adsorbed IrCl3 on Ir(111) with preadsorbed O at 9.7 atoms/nm² (lateral cell area: 1.03 nm²) was studied in rev-vdW-DF2 (remark: the layer rearranges into a higher form than its reference, and a lower one may exist; the search may have missed a lower arrangement of the layer), where its minimum Ir(ads)-Ir(surf) bond distance equals 2.61 angstrom, its nearest surface Ir distance from adsorbate Cl equals 2.38 angstrom and its maximum Ir-Cl bond length within the adsorbate equals 2.31 angstrom.